DFT results

formula	symmetry	theory	result
Bi3V16O32	P1	r²SCAN+U	E_form -2.35 eV/atom
Al2AsP	P-4m2	r2SCAN	shear modulus of elasticity 48 GPa; E 121 GPa
monoclinic Be3Zn3Se4S2	Cm, monoclinic	r2SCAN	computed smallest valence-to-conduction band separation at the same k-point 3.22 eV
tetragonal InSe(110) surface	I4/m, tetragonal	r²SCAN+rVV10	surface energy 0.48 J/m^2